Compound  Case  Theory  Remark  0 K thermochemical threshold energy [eV]
gas-phase ion-pair formation e⁻ + Sn(dmae)2 → Sn(dmae)⁺ + dmae⁻ + e⁻  dmae: 2-dimethylaminoethoxo  r2SCAN-D4//ωB97X-D3(BJ)  not checked against measurements  7.64
the gas-phase dissociative ionization e⁻ + BMe2(NC4H8) → BMe(NC4H8)⁺ + CH3 + 2 e⁻  ligand: pyrrolidino  ωB97M-V//ωB97X-D3(BJ)  not checked against measurements  9.83